{"compound": "monoclinic yttrium niobate", "space_group": "P2/c", "system": "Ti substituting for Nb (Ti_Nb), 1 in 4", "method": "RPBE", "remark": "doubtful: it includes the strain energy of another functional's geometry", "energy of substitution [eV]": 1.52}
{"compound": "trigonal indium gallium telluride (InGa3Te4)", "space_group": "P3m1", "system": "Zn substituting for Ga (Zn_Ga) (site 1 of 3), 1 in 12", "method": "PBE+D3(BJ)", "energy of substitution [eV]": 0.26}
{"compound": "hexagonal Mo1 S2 Te2 Ti1", "space_group": "P-6m2", "system": "As substituting for Te (As_Te), 1 in 8", "method": "PBE+D3(BJ)", "energy of substitution [eV]": 0.65}
{"compound": "orthorhombic hafnium niobium nitride (Hf3Nb5N8)", "space_group": "Pmm2", "system": "O substituting for N (O_N) (site 2 of 4), 1 in 16", "method": "MACE-MPA-0 (machine-learned potential)", "energy of substitution [eV]": -0.82}
{"compound": "hexagonal sodium platinum selenide (NaPt2Se3)", "space_group": "P63mc", "system": "As substituting for Se (As_Se) (site 2 of 2), 1 in 12", "method": "GGA-PBEsol", "energy of substitution [eV]": 0.94}
{"compound": "Mg5Pb", "space_group": "P-62m", "system": "Sn substituting for Mg (next to 10 Mg and 2 Pb), 1 in 30", "method": "GGA-PBEsol", "remark": "doubtful", "energy of substitution [eV]": -0.30}
{"compound": "trigonal C5 Si1", "space_group": "P3m1", "system": "Al substituting for C (Al_C) (site 5 of 5), under +0.75% of biaxial strain in the (0001) plane ({111} on the underlying cubic axes), 1 in 45", "method": "SevenNet-0 (machine-learned potential)", "energy of substitution [eV]": 1.20}
{"compound": "trigonal hafnium zirconium titanium nitride (HfZrTiN3)", "space_group": "P3m1", "system": "vanadium substituting for Ti, under +3% of biaxial strain in the (0001) plane, 1 in 4", "method": "LDA", "remark": "doubtful: it includes the strain energy of another functional's geometry", "energy of substitution [eV]": 1.74}